Crystal & Symmetry & Functional & Remark & Energy of mixing from Ba3Zr2SnO9 and Sr3Zr2SnO9 in the Cmmm structure [meV/atom] \\
\hline
orthorhombic BaSr$_{2}$Zr$_{2}$SnO$_{9}$ & Cmmm & B3LYP & doubtful: it includes the strain energy of another functional's geometry & 1.749 \\